{"formula": "Se6Br3Cl", "sg": "P1, No. 1", "xc": "r2SCAN+D4", "E_form [eV atom⁻¹]": -0.1}
{"formula": "RbSrHgBi", "sg": "F-43m, No. 216", "xc": "DFT (r2SCAN)", "cell volume per atom [A^3/atom]": 36}